First-principles data

crystal & space group & method & remark & ΔH$_{mix}$ relative to CsCuZrN$_2$ (P$\bar{4}$m2) and CsAuZrN$_2$ (P$\bar{4}$m2) [meV/atom] \\
\hline
Cs$_3$Cu$_2$AuZr$_3$N$_6$ & C222 & MACE-MPA-0 (machine-learned potential) & doubtful: the cell and its end members may not have kept one structure & -9.001 \\